When MgZnSi₂P₄ (space group No. 4) is calculated with DFT (PBE), the formation energy from the elements is -0.4 eV per atom.
When the InSb-I (110) surface (13.7 Å film) is calculated with WC, the calculated minimum direct energy gap is 0.563 eV. When bulk InSb (ZnS type, F-43m) is measured, the band gap is 0.17 eV (298 K).
When Cd₄SeS₂Te (space group No. 6) is calculated with Stillinger-Weber (force field), the G_Hill is 31.12 GPa, the E_Hill is 78.26 GPa, the max. Γ phonon freq. (computed cell) is 355.4 cm-1, the enthalpy of mixing ΔH_mix from the Amm2 end members Cd₄S₃Te and Cd₄Se₃Te is 4.109 meV atom⁻¹, the VRH Poisson's ratio is 0.257 and the v_L (polycrystal) is 4.198 km/s.
We ran DFT-LDA on a sheet of SnZnSe2 (space group R3m) (1 layer) (remark: doubtful) and found that its E_vac − E_VBM is 6.4 eV.